{"compound": "monoclinic Y₄PdSe₂S", "space_group": "#10", "method": "r²SCAN", "absorption cross section per unit volume of a small sphere in water from 400 to 700 nm [μm²/μm³]": 24, "absorption cross section per unit volume of a small sphere in water from 700 to 1350 nm [μm²/μm³]": 13}